First-principles data

Formula  Case  Functional  Remark  V character of the CBM [%]  CBM exchange splitting ΔEex (minority − majority) [eV]
β-Ga2O3 (C2/m) with V on 8.33% of the Ga sites (3.2×10²¹ cm⁻³)  periodic array of neutral dopants, site beside 6 O, at the undoped r2SCAN lattice, no spin-orbit coupling  DFT (r2SCAN)  not checked against measurements  3.1  0.030
4H-SiC (P63mc) with V on 6.25% of the Si sites (3.0×10²¹ cm⁻³)  periodic array of neutral dopants, site beside 4 C (quasi-cubic), at the undoped r2SCAN lattice, no spin-orbit coupling  LAK on r2SCAN geometries  not checked against measurements  28  -0.016
C2/m β-Ga2O3 with 1.67% V substitution on the Ga sublattice (6.3×10²⁰ dopants/cm³)  neutral dopant in a periodic supercell, site coordinated by 6 O, undoped r2SCAN lattice parameters, without SOC  DFT (r2SCAN)  not checked against measurements  0.5  0.006